formula & symmetry & system & theory & remark & result \\
\hline
Sn4Se3Te & R-3m & +0.75% biaxial strain in the (0001) plane & HISS & - & strain energy 0.778 meV atom⁻¹; average of the two in-plane principal stresses (tension taken as positive) 0.446 GPa \\
As1 B2 Sb1 & R3m, #160 & +3% [1$\bar{1}$00] uniaxial strain, lateral dimensions fixed & PET-MAD-S 1.6 (machine-learned potential) & - & strain energy 10.15 meV atom⁻¹; longitudinal stress in uniaxial tension (+) or compression (−) 6.864 GPa \\
Au1 Cl1 & I4$_{1}$/amd, #141 & -1.5% biaxial strain parallel to (001) & DFT (r2SCAN) & - & strain energy 1.136 meV atom⁻¹; average of the two in-plane principal stresses (tension taken as positive) -0.381 GPa \\
Mg3 O8 V2 & Cmce, #64 & ε$_{biax}$ = +1.5% in the (100) plane, all other strains zero & r²SCAN+rVV10 & - & strain energy 4.581 meV atom⁻¹; average of the two in-plane principal stresses (tension taken as positive) 4.372 GPa \\
Au1 Ni1 Pd1 Sn2 & P3m1, #156 & +0.5% biaxial strain parallel to (10$\bar{1}$0) & MACE-MPA-0 (machine-learned potential) & - & strain energy 0.320 meV atom⁻¹; average of the two in-plane principal stresses (tension taken as positive) 0.549 GPa \\
Cd3Se2Te & P3m1 & +1.5% biaxial strain in the (0001) plane & SevenNet-0 (machine-learned potential) & - & strain energy 2.402 meV atom⁻¹; average of the two in-plane principal stresses (tension taken as positive) 0.788 GPa \\
bcc Mo & - & +1% [110] uniaxial strain, lateral dimensions fixed & PET-OMat-S (machine-learned potential) & - & strain energy 1.844 meV atom⁻¹; longitudinal stress in uniaxial tension (+) or compression (−) 3.716 GPa \\
TaVPt6 & Cmmm & +2.4% biaxial strain in the (001) plane, other dimensions held & PET-OMat-S (machine-learned potential) & - & strain energy 29.46 meV atom⁻¹; average of the two in-plane principal stresses (tension taken as positive) 11.93 GPa \\
Ge1 Pb4 Sn3 & Amm2, #38 & -2.4% biaxial strain parallel to (010) & PET-MAD-S 1.6 (machine-learned potential) & - & strain energy 8.997 meV atom⁻¹; average of the two in-plane principal stresses (tension taken as positive) -1.650 GPa \\
rutile SnO$_{2}$ & P4$_{2}$/mnm, #136 & -0.75% biaxial strain parallel to (100) & DFT (PBEsol) & - & strain energy 1.196 meV atom⁻¹; average of the two in-plane principal stresses (tension taken as positive) -1.925 GPa \\
h-BN & P63/mmc & +1.5% uniaxial strain along [1-100] & r²SCAN+rVV10 & - & strain energy 5.378 meV atom⁻¹; longitudinal stress in uniaxial tension (+) or compression (−) 12.92 GPa \\
BaNiF6 & R-3m & +2% uniaxial strain along [1-100], other dimensions held & SevenNet-0+D3(BJ) (machine-learned potential) & - & strain energy 1.160 meV atom⁻¹; longitudinal stress in uniaxial tension (+) or compression (−) 1.315 GPa \\
orthorhombic perovskite YInO$_{3}$ & - & ε$_{biax}$ = +3% in the (001) plane, all other strains zero & DFT (r2SCAN) & - & strain energy 26.17 meV atom⁻¹; average of the two in-plane principal stresses (tension taken as positive) 10.05 GPa \\
Al1 Ga3 P4 & P$\bar{4}$m2, #115 & +1.5% biaxial strain parallel to (001) & LAK & - & strain energy 4.967 meV atom⁻¹; average of the two in-plane principal stresses (tension taken as positive) 2.385 GPa \\
Hg1 S2 Sn1 & P3m1, #156 & uniaxial strain ε = +1% along [11$\bar{2}$0] & DFT (r2SCAN) & doubtful: it relaxed to a cell whose proportions differ from the given one's by over 8% & strain energy 0.619 meV atom⁻¹; longitudinal stress in uniaxial tension (+) or compression (−) 0.718 GPa \\
Co1 Mo3 & Immm, #71 & uniaxial strain ε = -0.5% along [001] & EAM (force field) & - & strain energy 0.274 meV atom⁻¹; longitudinal stress in uniaxial tension (+) or compression (−) -1.166 GPa \\
Nb1 Si2 Ti2 & P4/mbm, #127 & uniaxial strain ε = +1.5% along [110] & PET-OMat-S (machine-learned potential) & - & strain energy 2.588 meV atom⁻¹; longitudinal stress in uniaxial tension (+) or compression (−) 3.615 GPa \\
cubic CdSe & F$\bar{4}$3m, #216 & -3% biaxial strain parallel to (110) & r²SCAN-L & - & strain energy 11.73 meV atom⁻¹; average of the two in-plane principal stresses (tension taken as positive) -1.953 GPa \\
Cr1 Mo2 S2 Se4 & P3m1, #156 & -1% biaxial strain parallel to (0001) & rVV10 & not the ground state; doubtful & strain energy 2.565 meV atom⁻¹; average of the two in-plane principal stresses (tension taken as positive) -2.012 GPa \\
Mg1 O2 Zn1 & I4$_{1}$/amd, #141 & -1.5% biaxial strain parallel to (001) & DFT (PBEsol) & - & strain energy 4.279 meV atom⁻¹; average of the two in-plane principal stresses (tension taken as positive) -4.431 GPa \\
Ca1 Ni4 O8 & R$\bar{3}$m, #166 & uniaxial strain ε = -1% along [0001] & PET-OMat-S (machine-learned potential) & - & strain energy 0.416 meV atom⁻¹; longitudinal stress in uniaxial tension (+) or compression (−) -1.132 GPa \\
F2 La1 S2 Sb1 & Pmn2$_{1}$, #31 & +2.25% biaxial strain parallel to (001) & DFT (r2SCAN) & - & strain energy 6.406 meV atom⁻¹; average of the two in-plane principal stresses (tension taken as positive) 2.212 GPa \\
Ca4 Cl5 P1 & C2/m, #12 & uniaxial strain ε = +2% along [100] & DFT (PBEsol) & - & strain energy 2.017 meV atom⁻¹; longitudinal stress in uniaxial tension (+) or compression (−) 1.169 GPa \\
Bi2 Ca1 Mg2 & P$\bar{3}$m1, #164 & -0.75% biaxial strain parallel to (0001) & PET-OMAD-S (machine-learned potential) & - & strain energy 0.805 meV atom⁻¹; average of the two in-plane principal stresses (tension taken as positive) -0.611 GPa \\
O3 Sn1 Sr1 & Imma, #74 & sheared by +2.25% between the [010] and [100] axes & rigid-ion Morse (force field) & - & strain energy 1.770 meV atom⁻¹; shear stress τ 1.909 GPa \\
CsHO & Cmc21 & -3% biaxial strain in the (001) plane & r²SCAN+D3(BJ) & - & strain energy 3.645 meV atom⁻¹; average of the two in-plane principal stresses (tension taken as positive) -1.143 GPa \\
Al1 B1 O4 Zn1 & I$\bar{4}$, #82 & ε$_{biax}$ = +1.6% in the (001) plane, all other strains zero & PET-OMAD-S (machine-learned potential) & - & strain energy 5.397 meV atom⁻¹; average of the two in-plane principal stresses (tension taken as positive) 5.190 GPa \\
15R-ZnS & - & +3.6% [11$\bar{2}$0] uniaxial strain, lateral dimensions fixed & DFT (r2SCAN) & - & strain energy 9.652 meV atom⁻¹; longitudinal stress in uniaxial tension (+) or compression (−) 4.269 GPa \\
Y2BiO2 & I4/mmm & +3% uniaxial strain along [100] & HISS & doubtful & strain energy 5.120 meV atom⁻¹ \\
Cr3Si & Pm-3n & -3% biaxial strain in the (111) plane, other dimensions held & PET-OMAD-S (machine-learned potential) & - & strain energy 39.67 meV atom⁻¹; average of the two in-plane principal stresses (tension taken as positive) -20.78 GPa \\
Al1 B1 N2 & Pmc2$_{1}$, #26 & -1.2% biaxial strain parallel to (100) & DFT (r2SCAN) & - & strain energy 5.297 meV atom⁻¹; average of the two in-plane principal stresses (tension taken as positive) -8.531 GPa \\
antiperovskite Sr3SnO & Pm-3m & -1.6% uniaxial strain along [001] & DFT (PBEsol) & - & strain energy 1.907 meV atom⁻¹; longitudinal stress in uniaxial tension (+) or compression (−) -1.486 GPa \\